Computed values

[HSE06] hafnium oxide (HfO2) (Pca21, No. 29), H–H defect pair (H_i–H_i): metastable E(−/2−) - E_VBM = 2.28 eV, metastable E_CBM - E(−/2−) = 3.81 eV